Simulation summary

| formula | space group | expt. | functional | result |
|---|---|---|---|---|
| NiAgF3 | R-3 | - | r2SCAN | density 5.55 g/cm³; energy above competing phases 33 meV/atom; cohesive energy 3.83 eV/atom |
| CaCO3·6H2O | C2/c | density 1.8 g/cm³ (293 K) | r2SCAN+D3 | density 1.92 g/cm³; energy above competing phases -4 meV/atom |
| CuPd2Li | Fm-3m | - | PBE | density 8.67 g/cm³; energy above competing phases -15 meV/atom; cohesive energy 3.43 eV/atom; states at Fermi level 0.40 per eV per atom |
| Mo6SrS8 | R-3 | - | r2SCAN | density 5.25 g/cm³; energy above competing phases -41 meV/atom; cohesive energy 4.98 eV/atom; states at Fermi level 0.33 per eV per atom |
| Ti2ScKO6 | Amm2 | - | r2SCAN | density 3.28 g/cm³; energy above competing phases 47 meV/atom; cohesive energy 6.38 eV/atom |
| VAlLiO4 | Imma | - | r2SCAN | density 3.71 g/cm³; energy above competing phases 69 meV/atom; cohesive energy 5.82 eV/atom |
| MgAl2ZrN4 | I-4 | - | r2SCAN | density 3.85 g/cm³; energy above competing phases 163 meV/atom; cohesive energy 5.67 eV/atom |
| LiMgAu | Pnma | - | r2SCAN | density 7.40 g/cm³; energy above competing phases 42 meV/atom; cohesive energy 2.70 eV/atom; states at Fermi level 0.31 per eV per atom |